Computed values

| crystal | space group | case | theory | remark | formation energy [eV/atom] | expt. |
|---|---|---|---|---|---|---|
| Mg3Pd3Ga2 | No. 63 | - | r²SCAN | - | -0.58 | - |
| ScGeTe | No. 129 | - | PET-OMat-S (machine-learned potential) | - | -0.80 | - |
| NiAu2CuSn2 | No. 71 | - | SCAN+rVV10 | doubtful: it includes the strain energy of another functional's geometry | -0.13 | - |
| Re6Fe6Al3Ga | No. 42 | - | optPBE-vdW | doubtful: it includes the strain energy of another functional's geometry | 0.02 | - |
| Sr2SnI6 | No. 12 | 2D slab, 1 layer thick | r2SCAN+D3(BJ) | - | -1.66 | - |
| La3PtCu | No. 12 | - | r²SCAN | - | -0.56 | - |
| Ca2Ag | No. 139 | - | HSE | doubtful: it includes the strain energy of another functional's geometry | -0.18 | - |
| CoCu2Al4 | No. 166 | - | GGA-PBEsol | - | -0.15 | - |
| scheelite-type ZrSiO4 | - | - | r²SCAN | - | -3.40 | ZrSiO4 (phase not stated): formation enthalpy = -2033.4 kJ/mol (298 K) |
| 1T-TiTe2 | P-3m1 | - | GGA-PBEsol | doubtful: it includes the strain energy of another functional's geometry | -0.71 | formation enthalpy = -50.9 kcal/mol, or -0.736 eV/atom |
| SrSn2Se3 | No. 26 | - | r2SCAN+SOC | doubtful: it includes the strain energy of another functional's geometry | -0.98 | - |
| Zr3Ti3CoSeS | P-6 | - | DFT-LDA | - | -0.94 | - |
| V3WRh8 | No. 12 | - | r²SCAN | - | -0.29 | - |
| TaCrFe2Ir12 | No. 25 | - | GGA-PBEsol | not the ground state | -0.23 | - |
| Ca2PtRhSi2 | P21/m | - | r²SCAN | - | -0.86 | - |
| FeRh4Si2 | No. 166 | - | HSE | doubtful: it includes the strain energy of another functional's geometry | -0.89 | - |